amorphous-phase InGaZnO4, O atom (bonded to 1 In, 1 Ga and 1 Zn at 1.85 to 2.10 Å), pristine structure from quench run 2; r2SCAN with semicore states (remark: such values missed their lab check; a learned potential made the glass); quadrupole coupling C_Q of ¹⁷O 4.87 MHz
amorphous SiO2 with 4.1 OH per 100 Å² of surface, reaction [CHO2]* + HfCl4 → Cl* + [CHO2]HfCl3 at a full inhibitor layer of HCOOH (bound by HCOOH + OH* → CHO2* + H2O; 4.1 per nm²), cell footprint 1.45 nm²; r2SCAN+rVV10 (remark: not checked against measurements; one patch of a glass that a learned potential made; the slab has a lower form); reaction energy (from the separated reactants to the adsorbed products) -0.81 eV; reaction energy (from the separated reactants to the separated products) 0.15 eV